With r2SCAN+rVV10, we obtain for a surface In atom (bonded to 5 O, and to Cl of the adsorbate; 0.8 Å below the adsorbate-free surface's top heavy atom; one of 2 alike) beside reacted SiCl4 (split into Cl3Si (on O) and Cl (on In)) on bare bixbyite In2O3(111) (coverage 0.56 per nm²) (remark: other products may be lower) a distance from In to its nearest bonded O neighbour of 2.13 Å, a longest In-O bond distance of 2.32 Å and an In–Cl(ads) bond length of 2.70 Å.